DFT results

## α-Zr in P6₃/mmc, -1% (0001) biaxial strain
r²SCAN results
resistivity ρ at 300 K: 42.6 uOhm cm
observed: unstrained Zr (P63/mmc): resistivity 41 μΩ cm (293 K, soft)